With DFT (PBE), we obtain for FeHg₂Ga [P4₂/mnm, tetragonal] a heat of formation of 0.1 eV atom⁻¹.